Calculated properties

At the r2SCAN+rVV10 level, C₁₂H₂₄Si₃ (space group Fdd2, orthorhombic) shows an elastic constant C11 of 14.3 GPa, an elastic constant C12 of 6.1 GPa, an elastic constant C13 of 8.0 GPa, an elastic constant C22 of 9.5 GPa, an elastic constant C23 of 7.2 GPa and an elastic constant C33 of 14.9 GPa.